Q: What does r2SCAN+rVV10 give for amorphous TaTiScOx (Ta:Ti:Sc = 56:37:7) (remark: a learned potential made the glass)?
A: The Cahill-Pohl minimum thermal conductivity at room temperature is 0.86 W m-1 K-1, the high-temperature limit of the Cahill-Pohl minimum thermal conductivity is 0.94 W m-1 K-1, the compressional wave velocity is 4.41 km s⁻¹ and the transverse sound speed c_T is 2.45 km s⁻¹.

Q: What does r2SCAN+rVV10 give for amorphous LaSiTiOx (La:Si:Ti = 46:35:19) (remark: a learned potential made the glass)?
A: The Cahill-Pohl minimum thermal conductivity at room temperature is 0.87 W m-1 K-1, the high-temperature limit of the Cahill-Pohl minimum thermal conductivity is 0.97 W m-1 K-1, the compressional wave velocity is 5.04 km s⁻¹ and the transverse sound speed c_T is 2.53 km s⁻¹.

Task: estimate the r2SCAN+rVV10 result for amorphous silicon aluminum oxide (Al/(Si+Al) = 0.15) (remark: a learned potential made the glass).
Answer: Cahill-Pohl minimum thermal conductivity at room temperature 1.1 W m-1 K-1, high-temperature limit of the Cahill-Pohl minimum thermal conductivity 1.2 W m-1 K-1, compressional wave velocity 5.96 km s⁻¹ and transverse sound speed c_T 3.60 km s⁻¹

Task: estimate the r2SCAN+rVV10 result for amorphous titanium tungsten zirconium oxide (W/(Ti+W+Zr) = 0.08, Zr/(Ti+W+Zr) = 0.07) (remark: a learned potential made the glass).
Answer: Cahill-Pohl minimum thermal conductivity at room temperature 1.1 W m-1 K-1, high-temperature limit of the Cahill-Pohl minimum thermal conductivity 1.3 W m-1 K-1, compressional wave velocity 5.95 km s⁻¹ and transverse sound speed c_T 3.13 km s⁻¹

Q: What does r2SCAN+rVV10 give for amorphous SiMgOx (Si:Mg = 69:31) (remark: a learned potential made the glass)?
A: The Cahill-Pohl minimum thermal conductivity at room temperature is 1.1 W m-1 K-1, the high-temperature limit of the Cahill-Pohl minimum thermal conductivity is 1.3 W m-1 K-1, the compressional wave velocity is 6.21 km s⁻¹ and the transverse sound speed c_T is 3.51 km s⁻¹.

Q: What does r2SCAN+rVV10 give for amorphous Sb22Te59Se19 (remark: a learned potential made the glass; its conductivities tend to be high)?
A: The Cahill-Pohl minimum thermal conductivity at room temperature is 0.24 W m-1 K-1, the high-temperature limit of the Cahill-Pohl minimum thermal conductivity is 0.25 W m-1 K-1, the compressional wave velocity is 2.24 km s⁻¹ and the transverse sound speed c_T is 1.20 km s⁻¹.

Task: estimate the r2SCAN+rVV10 result for amorphous ZrLaBaGeOx (Zr:La:Ba:Ge = 40:38:15:7) (remark: a learned potential made the glass).
Answer: Cahill-Pohl minimum thermal conductivity at room temperature 0.79 W m-1 K-1, high-temperature limit of the Cahill-Pohl minimum thermal conductivity 0.86 W m-1 K-1, compressional wave velocity 4.79 km s⁻¹ and transverse sound speed c_T 2.46 km s⁻¹

Q: What does r2SCAN+rVV10 give for amorphous SiZnAlOx (Si:Zn:Al = 66:18:16) (remark: a learned potential made the glass)?
A: The Cahill-Pohl minimum thermal conductivity at room temperature is 1.0 W m-1 K-1, the high-temperature limit of the Cahill-Pohl minimum thermal conductivity is 1.2 W m-1 K-1, the compressional wave velocity is 5.57 km s⁻¹ and the transverse sound speed c_T is 3.30 km s⁻¹.

Task: estimate the r2SCAN+rVV10 result for amorphous As30Ge20Sb20Te30 (remark: a learned potential made the glass; its conductivities tend to be high).
Answer: Cahill-Pohl minimum thermal conductivity at room temperature 0.29 W m-1 K-1, high-temperature limit of the Cahill-Pohl minimum thermal conductivity 0.30 W m-1 K-1, compressional wave velocity 2.52 km s⁻¹ and transverse sound speed c_T 1.37 km s⁻¹

Q: What does r2SCAN+rVV10 give for amorphous Si-Ca-O-N (cation ratio Si:Ca = 63:37, N/(N+O) = 0.4) (remark: a learned potential made the glass)?
A: The Cahill-Pohl minimum thermal conductivity at room temperature is 1.2 W m-1 K-1, the high-temperature limit of the Cahill-Pohl minimum thermal conductivity is 1.4 W m-1 K-1, the compressional wave velocity is 6.81 km s⁻¹ and the transverse sound speed c_T is 3.75 km s⁻¹.

Task: estimate the r2SCAN+rVV10 result for amorphous SiTaHfOx (Si:Ta:Hf = 51:31:18) (remark: a learned potential made the glass).
Answer: Cahill-Pohl minimum thermal conductivity at room temperature 0.78 W m-1 K-1, high-temperature limit of the Cahill-Pohl minimum thermal conductivity 0.84 W m-1 K-1, compressional wave velocity 4.16 km s⁻¹ and transverse sound speed c_T 2.44 km s⁻¹

Q: What does r2SCAN+rVV10 give for amorphous SiC (atomic ratio Si:C = 66:34, 2.531 g/cm3) (remark: a learned potential made the glass)?
A: The Cahill-Pohl minimum thermal conductivity at room temperature is 1.3 W m-1 K-1, the high-temperature limit of the Cahill-Pohl minimum thermal conductivity is 1.8 W m-1 K-1, the compressional wave velocity is 8.80 km s⁻¹ and the transverse sound speed c_T is 5.50 km s⁻¹.

Task: estimate the r2SCAN+rVV10 result for amorphous SiZrLaPOx (Si:Zr:La:P = 53:21:14:12) (remark: a learned potential made the glass).
Answer: Cahill-Pohl minimum thermal conductivity at room temperature 0.92 W m-1 K-1, high-temperature limit of the Cahill-Pohl minimum thermal conductivity 1.0 W m-1 K-1, compressional wave velocity 5.04 km s⁻¹ and transverse sound speed c_T 2.84 km s⁻¹

Task: estimate the r2SCAN+rVV10 result for amorphous Ge–Si–Se (31 at.% Ge, 38 at.% Si and 31 at.% Se) (remark: a learned potential made the glass; its conductivities tend to be high).
Answer: Cahill-Pohl minimum thermal conductivity at room temperature 0.58 W m-1 K-1, high-temperature limit of the Cahill-Pohl minimum thermal conductivity 0.61 W m-1 K-1, compressional wave velocity 4.22 km s⁻¹ and transverse sound speed c_T 2.47 km s⁻¹

Q: What does r2SCAN+rVV10 give for amorphous HfAlTiOx (Hf:Al:Ti = 70:21:9) (remark: a learned potential made the glass)?
A: The Cahill-Pohl minimum thermal conductivity at room temperature is 0.98 W m-1 K-1, the high-temperature limit of the Cahill-Pohl minimum thermal conductivity is 1.1 W m-1 K-1, the compressional wave velocity is 5.10 km s⁻¹ and the transverse sound speed c_T is 2.66 km s⁻¹.

Task: estimate the r2SCAN+rVV10 result for amorphous La-Zr-O-N (cation ratio La:Zr = 60:40, N/(N+O) = 0.05) (remark: a learned potential made the glass).
Answer: Cahill-Pohl minimum thermal conductivity at room temperature 0.79 W m-1 K-1, high-temperature limit of the Cahill-Pohl minimum thermal conductivity 0.87 W m-1 K-1, compressional wave velocity 4.80 km s⁻¹ and transverse sound speed c_T 2.44 km s⁻¹

Q: What does r2SCAN+rVV10 give for amorphous Zr-Hf-La-O-N (cation ratio Zr:Hf:La = 50:30:20, N/(N+O) = 0.15) (remark: a learned potential made the glass)?
A: The Cahill-Pohl minimum thermal conductivity at room temperature is 0.93 W m-1 K-1, the high-temperature limit of the Cahill-Pohl minimum thermal conductivity is 1.0 W m-1 K-1, the compressional wave velocity is 5.21 km s⁻¹ and the transverse sound speed c_T is 2.69 km s⁻¹.

Q: What does r2SCAN+rVV10 give for amorphous Hf-Lu-O-N (cation ratio Hf:Lu = 60:40, N/(N+O) = 0.5) (remark: a learned potential made the glass)?
A: The Cahill-Pohl minimum thermal conductivity at room temperature is 0.81 W m-1 K-1, the high-temperature limit of the Cahill-Pohl minimum thermal conductivity is 0.89 W m-1 K-1, the compressional wave velocity is 4.43 km s⁻¹ and the transverse sound speed c_T is 2.38 km s⁻¹.

Task: estimate the r2SCAN+rVV10 result for amorphous (Hf₀.₉₅Zr₀.₀₅)O₂ (remark: a learned potential made the glass).
Answer: Cahill-Pohl minimum thermal conductivity at room temperature 0.91 W m-1 K-1, high-temperature limit of the Cahill-Pohl minimum thermal conductivity 1.0 W m-1 K-1, compressional wave velocity 4.72 km s⁻¹ and transverse sound speed c_T 2.43 km s⁻¹

Q: What does r2SCAN+rVV10 give for amorphous hafnium silicon tantalum oxide (Si/(Hf+Si+Ta) = 0.1, Ta/(Hf+Si+Ta) = 0.05) (remark: a learned potential made the glass)?
A: The Cahill-Pohl minimum thermal conductivity at room temperature is 0.95 W m-1 K-1, the high-temperature limit of the Cahill-Pohl minimum thermal conductivity is 1.1 W m-1 K-1, the compressional wave velocity is 4.91 km s⁻¹ and the transverse sound speed c_T is 2.55 km s⁻¹.

Q: What does r2SCAN+rVV10 give for amorphous Al60Y40 oxide (remark: a learned potential made the glass)?
A: The Cahill-Pohl minimum thermal conductivity at room temperature is 1.1 W m-1 K-1, the high-temperature limit of the Cahill-Pohl minimum thermal conductivity is 1.4 W m-1 K-1, the compressional wave velocity is 6.38 km s⁻¹ and the transverse sound speed c_T is 3.40 km s⁻¹.

Task: estimate the r2SCAN+rVV10 result for amorphous La70Hf30 oxide (remark: a learned potential made the glass).
Answer: Cahill-Pohl minimum thermal conductivity at room temperature 0.72 W m-1 K-1, high-temperature limit of the Cahill-Pohl minimum thermal conductivity 0.78 W m-1 K-1, compressional wave velocity 4.33 km s⁻¹ and transverse sound speed c_T 2.21 km s⁻¹

Task: estimate the r2SCAN+rVV10 result for amorphous SiAlSrOx (Si:Al:Sr = 42:34:24) (remark: a learned potential made the glass).
Answer: Cahill-Pohl minimum thermal conductivity at room temperature 0.98 W m-1 K-1, high-temperature limit of the Cahill-Pohl minimum thermal conductivity 1.1 W m-1 K-1, compressional wave velocity 5.43 km s⁻¹ and transverse sound speed c_T 3.07 km s⁻¹

Task: estimate the r2SCAN+rVV10 result for amorphous Si88Zr12 oxynitride with 83% N (remark: a learned potential made the glass).
Answer: Cahill-Pohl minimum thermal conductivity at room temperature 1.5 W m-1 K-1, high-temperature limit of the Cahill-Pohl minimum thermal conductivity 2.0 W m-1 K-1, compressional wave velocity 8.75 km s⁻¹ and transverse sound speed c_T 4.92 km s⁻¹

Task: estimate the r2SCAN+rVV10 result for amorphous Ge–Se–S (25 at.% Ge, 70 at.% Se and 5 at.% S) (remark: a learned potential made the glass; its conductivities tend to be high).
Answer: Cahill-Pohl minimum thermal conductivity at room temperature 0.23 W m-1 K-1, high-temperature limit of the Cahill-Pohl minimum thermal conductivity 0.23 W m-1 K-1, compressional wave velocity 2.00 km s⁻¹ and transverse sound speed c_T 1.08 km s⁻¹

Q: What does r2SCAN+rVV10 give for amorphous Si–Se (44 at.% Si and 56 at.% Se) (remark: a learned potential made the glass; its conductivities tend to be high)?
A: The Cahill-Pohl minimum thermal conductivity at room temperature is 0.36 W m-1 K-1, the high-temperature limit of the Cahill-Pohl minimum thermal conductivity is 0.37 W m-1 K-1, the compressional wave velocity is 2.97 km s⁻¹ and the transverse sound speed c_T is 1.70 km s⁻¹.

Task: estimate the r2SCAN+rVV10 result for amorphous AlTiZrLaOx (Al:Ti:Zr:La = 29:27:25:19) (remark: a learned potential made the glass).
Answer: Cahill-Pohl minimum thermal conductivity at room temperature 1.1 W m-1 K-1, high-temperature limit of the Cahill-Pohl minimum thermal conductivity 1.3 W m-1 K-1, compressional wave velocity 5.91 km s⁻¹ and transverse sound speed c_T 3.11 km s⁻¹

Q: What does r2SCAN+rVV10 give for amorphous In-Zn-O (cation ratio In:Zn = 72:28) (remark: a learned potential made the glass)?
A: The Cahill-Pohl minimum thermal conductivity at room temperature is 0.87 W m-1 K-1, the high-temperature limit of the Cahill-Pohl minimum thermal conductivity is 0.96 W m-1 K-1, the compressional wave velocity is 4.85 km s⁻¹ and the transverse sound speed c_T is 2.38 km s⁻¹.

Task: estimate the r2SCAN+rVV10 result for amorphous Ge31Se69 (remark: a learned potential made the glass; its conductivities tend to be high).
Answer: Cahill-Pohl minimum thermal conductivity at room temperature 0.26 W m-1 K-1, high-temperature limit of the Cahill-Pohl minimum thermal conductivity 0.26 W m-1 K-1, compressional wave velocity 2.19 km s⁻¹ and transverse sound speed c_T 1.21 km s⁻¹

Task: estimate the r2SCAN+rVV10 result for amorphous LaAlHfOx (La:Al:Hf = 43:37:20) (remark: a learned potential made the glass).
Answer: Cahill-Pohl minimum thermal conductivity at room temperature 0.83 W m-1 K-1, high-temperature limit of the Cahill-Pohl minimum thermal conductivity 0.92 W m-1 K-1, compressional wave velocity 4.78 km s⁻¹ and transverse sound speed c_T 2.43 km s⁻¹

Task: estimate the r2SCAN+rVV10 result for amorphous In-Ga-Zn-O (cation ratio In:Ga:Zn = 40:32:28) (remark: a learned potential made the glass).
Answer: Cahill-Pohl minimum thermal conductivity at room temperature 0.94 W m-1 K-1, high-temperature limit of the Cahill-Pohl minimum thermal conductivity 1.1 W m-1 K-1, compressional wave velocity 5.06 km s⁻¹ and transverse sound speed c_T 2.56 km s⁻¹

Task: estimate the r2SCAN+rVV10 result for amorphous In–Ge–Se (19 at.% In, 47 at.% Ge and 34 at.% Se) (remark: a learned potential made the glass; its conductivities tend to be high).
Answer: Cahill-Pohl minimum thermal conductivity at room temperature 0.44 W m-1 K-1, high-temperature limit of the Cahill-Pohl minimum thermal conductivity 0.46 W m-1 K-1, compressional wave velocity 3.41 km s⁻¹ and transverse sound speed c_T 1.86 km s⁻¹